Computed values

Interstitial N in bixbyite In2O3 (Ia-3) (charge +2, spin 1/2, about C1 symmetry, nucleus: In with 5 O at 2.08 to 2.20 Å, 3.49 Å from the atom with the most spin) was studied in DD-PBE0 on HSE06 geometries, where its quadrupolar coupling constant CQ of ¹¹⁵In equals 148 MHz and its spin-up minus spin-down electron count in the atom's Voronoi cell equals 0.002 electrons.